Computed values

r²SCAN on HSE06 geometries gives an arsenic atom occupying a nitrogen lattice site (As(N)) in β-Si3N4 (charge +1, spin 1/2, on the N site with 3 Si at a mean 1.73 Å, about C3h symmetry, nucleus: Si with 4 N at 1.72 to 1.74 Å, 4.39 Å from the atom with the most spin, mean of 6 alike) (remark: this charge is never the stable one) a Voronoi spin population of the atom of 0.001 electrons.
DFT-r2SCAN gives oxygen interstitial (O_i) in a-In-Ga-Zn-O with In:Ga:Zn = 2:1:2 (at a site where it rests at charge 0 as a peroxide ion, with O bonded to Ga at 2.05 Å, In at 2.24 Å, and O bonded to Ga at 1.91 Å, In at 2.21 Å, Fermi level at the conduction band minimum, against ½O2) (remark: a learned potential made the glass; not checked against measurements, and a related check on crystals missed; a single hole may be bound too weakly; one site in one model) a defect formation energy E^f[X^q] for q = -1 of 0.34 eV.
DFT-r2SCAN predicts that an interstitial O2 molecule in amorphous In-Ga-Zn oxide (In:Ga:Zn = 3:2:1) (at a site beside a void where it rests at charge 0 as a triplet O2 molecule, with O bonded to no metal, and O bonded to In at 2.39 Å) (remark: a learned potential made the glass; not checked against measurements, and a related check on crystals missed; one site in one model) has a (0/2-) level's depth below the conduction band minimum of 0.50 eV, a (0/1-) level's depth below the conduction band minimum of 0.58 eV and a (1-/2-) level's depth below the conduction band minimum of 0.43 eV.
harmonic transition-state theory on optB88-vdW//rev-vdW-DF2 gives the Si3H8* + Br* -> SiH3SiH2SiH2* + HBr* step on the Si-terminated tetragonal WSi2(112) slab (remark: the same calculation in rev-vdW-DF2 missed its lab check on barriers) a log10 of the site-normalized forward rate constant in s⁻¹ at unit coverages, 200 °C of -1.9, a log10 of the site-normalized forward rate constant in s⁻¹ at unit coverages, 300 °C of 0.6, a log10 of the site-normalized forward rate constant in s⁻¹ at unit coverages, 400 °C of 2.3 and a log10(k_rev/s⁻¹) at 300 °C, per site at unit coverages of 6.3.
LAK on r²SCAN geometries predicts that an In atom (neighbours O at 2.12, 2.13, 2.17 and 2.26 Å; nearest metal In at 3.16 Å; 2.06 Å from the defect) with the most spin in its sphere at an O vacancy (charge +1; the missing O was bonded to 2 In and 1 Zn; nearest metals In at 2.1 Å, In at 2.3 Å, Zn at 2.3 Å, In at 3.0 Å and In at 3.2 Å) in amorphous In-Ga-Zn oxide (In:Ga:Zn = 2:1:3) (remark: a learned potential made the glass; this form is never the stable one in HSE06) has a s contribution to the local spin moment in the PAW sphere of 0.114 electrons, a p component of the local spin magnetization in the PAW sphere of 0.081 electrons and a local d spin magnetization in the PAW sphere of 0.004 electrons.
LAK on r²SCAN geometries predicts that an O atom (bonded to 1 In, 1 Ga and 2 Zn; to 1 In, 1 Ga and 1 Zn without the defect; 3.92 Å from the defect) at an O vacancy (charge 0; the missing O was bonded to 3 In and 1 Ga; nearest metals In at 2.2 Å, Ga at 2.2 Å, In at 2.4 Å, In at 2.8 Å and In at 3.0 Å) in a-InGaZnO4 (low density, 5.53 g/cc) (remark: such values missed their lab check; a learned potential made the glass) has a ¹⁷O NMR quadrupolar coupling parameter C_Q of 4.44 MHz.
LAK + Boltzmann transport with a constant mean free path gives La3TlC (No. 221) (r2SCAN structure) (remark: not checked against measurements) a [ρ(B) − ρ(0)]/ρ(0) (orbital, B ⊥ J, mean of three axes, Bλ = 100 T nm) of 6.6 %, a [ρ(B) − ρ(0)]/ρ(0) (orbital, B ⊥ J, mean of three axes, Bλ = 1000 T nm) of 120 %, an orbital LMR at B × MFP = 100 T nm (mean of three axes) of 3.1 % and an orbital LMR at B × MFP = 1000 T nm (mean of three axes) of 26 %.
HISS predicts that fluorine interstitial (F_i) in a-In-Ga-Zn-O with In:Ga:Zn = 5:1:6 (at a site where it rests at charge -1 as a fluoride ion, with F bonded to Zn at 1.98 Å, Zn at 2.02 Å, Fermi level at the conduction band minimum, against ½F2) (remark: a learned potential made the glass; not checked against measurements; one site in one model) has a defect formation energy E^f[X^q] for q = -1 of -3.59 eV.
r²SCAN-D4/SMD//B3LYP-D4 predicts that the attack of H3PO4(aq) that breaks the Si–N bond of Si(OH)3-NHSi(OH)3 (a cluster representing silicon nitride) (3 further explicit waters, etchant at 1 mol/L, associative path) (remark: this method missed its lab check; ωB97M-V's Si-N barriers are far below those from measured etch rates) has a maximum Gibbs energy rise from the reactants or any minimum to a later transition state at 25 °C of 25.7 kJ/mol and a log10(k_Eyring/s⁻¹) per bond at 25 °C with 1 mol/L etchant of 8.3.
DFT (LDA) predicts that t-phase ZrO2 (P42/nmc) with 3.12% Be (cation-site basis) and 1.56% compensating O vacancies (O-site basis) (stress-free, one quasi-random Zr31BeO63 cell) (remark: the same calculation in r2SCAN+rVV10 missed its lab check) has an energy relative to the polar orthorhombic Pca2_1 phase of -24.5 meV per formula unit.
rev-vdW-DF2 predicts that an adlayer of acac on Si-terminated CoSi2(111) (1.49 nm² cell, acac: acetylacetonate) (remark: not checked against measurements; the surface itself rearranges; a forced packing, past saturation) has an average formation energy per adsorbate at a coverage of 6.1 nm⁻², relative to gas-phase CH4, H2O and H2 of 5.86 eV.
B2GP-PLYP-D3(BJ)//ωB97X-D3(BJ) predicts that the gas-phase dissociative ionization e⁻ + BiMe → Bi⁺ + CH3 + 2 e⁻ (remark: not checked against measurements; an atom's spin-orbit lowering may be too small) has a thermochemical onset at 0 K of 8.97 eV.